{"compound": "orthorhombic MgSi₂O₅(001) slab", "space_group": "Cmcm, #63", "system": "4.8 Å film", "method": "GGA-PBEsol", "surface formation energy [J/m^2]": 1.11}
{"compound": "orthorhombic Sr₂GeO₄(010) slab", "space_group": "Fddd, #70", "system": "7.8 Å film", "method": "HISS", "remark": "doubtful: it includes the strain energy of another functional's geometry", "surface formation energy [J/m^2]": 1.06}